Compound; Symmetry; System; Theory; Remark; Result
SrMgZn2Ge2; P-3m1; -; DFT-LDA; -; electronic density of states near the Fermi level (within about 0.2 eV) 0.169 states/eV per atom
MgPt2Zn2Ga2; R-3m; Pd substituting for Pt, 1 in 8; DFT (PBEsol); -; electronic density of states near the Fermi level (within about 0.4 eV) 0.261 states/eV per atom
AgVF6; R-3; neutral V vacancy, 32-atom cell, from the pure elements; r2SCAN+D3(BJ)-ATM; -; formation energy E_f 16.01 eV
BaMn2Sn2; I4/mmm; neutral Sn-on-Mn antisite (SnMn), 25-atom supercell; DFT-LDA; -; "electronic density of states near the Fermi level (within about 0.4 eV) 0.696 states/eV per atom; DOS spin polarization near EF -3.23 %; cell spin magnetic moment 4.262 Bohr magnetons; largest on-site spin moment 3.320 Bohr magnetons"
alpha-Al; -; -; DFT-LDA; doubtful: the k-mesh, or the interpolation on it, may be too coarse; electronic density of states near the Fermi level (within about 0.4 eV) 0.407 states/eV per atom
Y2CS; P63/mmc; (11-20) slab, slab thickness = 7.3 Å; r2SCAN+rVV10; -; EA 2.21 eV
BaSeS; Cmcm; ultrathin sheet, 3-layer; rev-vdW-DF2; -; ionization energy 4.72 eV
Ca2VIr3; P63/mmc; (10-10) surface, 4.7 Å film; vdW-DF-cx; -; work function 2.06 eV
MgNi4Al8; C2/m; neutral Mg-on-Ni antisite (MgNi), 26-atom supercell, elemental reference states; MACE-MPA-0 (machine-learned potential); -; formation energy E_f 2.46 eV
CuAu2Te4; C2/m; -; GAM; -; electronic density of states near the Fermi level (within about 0.4 eV) 0.510 states/eV per atom
BaMgBiF; P4/nmm; -; r2SCAN meta-GGA; -; electron effective mass m* 0.34 m_0
GaAl4P4Sb; Cm; neutral P vacancy (VP) (site 1 of 4), 30-atom supercell, elemental reference states; PBEsol+D3(BJ); doubtful: it includes the strain energy of another functional's geometry; formation energy E_f 3.87 eV
MgScIrNi; F-43m; Pt on the Ir site (PtIr), site fraction 1/8; DFT (PBEsol); -; substitution energy -0.76 eV
Pt2NiGa; P4/mmm; Sn on the Ga site (SnGa), site fraction 1/8; DFT (PBEsol); -; "electronic density of states near the Fermi level (within about 0.4 eV) 0.773 states/eV per atom; DOS spin polarization near EF -16.12 %; largest on-site spin moment 0.397 Bohr magnetons"
thortveitite-type Sc2Ge2O7; C2/m; As substituting for Sc, 1 in 6; HSEsol; -; "computed widest DOS gap near the Fermi level EF 5.218 eV; computed HOMO-LUMO gap 5.218 eV"
Pt; -; (10-10)-oriented slab, around 10 angstroms thick, outermost platinum swapped out for silver; r2SCAN meta-GGA; -; electronic density of states near the Fermi level (within about 0.2 eV) 0.649 states/eV per atom